Calculated properties

Compound  Symmetry  Case  Theory  ⟨vF⟩ [×10⁵ m/s]
Zr3O  P6322  r2SCAN structure  r2SCAN+SOC  2.55